DFT results

Task: estimate the MACE-MPA-0+D3(BJ) (machine-learned potential) result for Sn3As4 (space group P-43m) (at 1 GPa).
Answer: mean atomic volume 27 Å³ per atom

Q: What does MACE-MPA-0 (machine-learned potential) give for Sc2IrAgAl4 (space group Amm2) (-0.5% biaxial strain in the (010) plane)?
A: The strain energy is 0.456 meV per atom and the average in-plane stress (σ_xx + σ_yy)/2 (tensile > 0) is -0.834 GPa.

Q: What does DFT-HSE06 give for In4Al2P3As3 (space group P3m1) (on the lattice of In4Ga2P3As3)?
A: The theoretical VBM–CBM gap is 1.3 eV.

Q: What does r²SCAN+D3(BJ) give for C34H22S4 (space group C2/m) (at 1 GPa)?
A: The harmonic mean of the directional hole effective masses is 0.992 m_0.

Experiment gives unstrained PbS (halite, Fm-3m) an electron mass of 0.16 m_e.
Q: What does GLLB-SC give for PbS (space group P63mc) (+2% biaxial strain in the (0001) plane)?
A: The electron effective mass is 0.28 m_0.

Task: estimate the DD-r²SCANH result for Mg8SnSi3O16 (space group Pm).
Answer: theoretical VBM–CBM gap 7.2 eV

Q: What does DFT-HSE06 give for Ag2Ni (space group P-3m1) (on the lattice of Pt2Ni)?
A: The theoretical VBM–CBM gap is 0.0 eV.

Q: What does MACE-MPA-0 (machine-learned potential) give for CaGe4O9 (space group C2)?
A: The mean atomic volume is 13 Å³ per atom.